1. Ni substituting for Ru at the Σ5 (210)[001] symmetric tilt grain boundary in RuAl with the CsCl structure, areal solute density 1/1.19 nm⁻²: RPBE (remark: not checked against measurements) lowest segregation energy, referenced to a substitutional site in bulk RuAl (negative values favour segregation) 0.09 eV